rev-vdW-DF2 gives the band of the bend of OH bonded to Si (the highest in wavenumber of 3 such; one mode per cell) at the reacting site before the step O-H* + SiH3(NiPr2) → O-SiH3* + HNiPr2 on amorphous SiO2 with 4.1 OH per nm² (1.5 nm² cell) (remark: not checked against measurements; one small patch, and a learned potential made the glass) an infrared intensity (per cell, field normal to the surface) of 14 km/mol.